First-principles data

1. perovskite GaErO3: r²SCAN electronic permittivity behind the polarons 4.15, static permittivity behind the polarons 18.4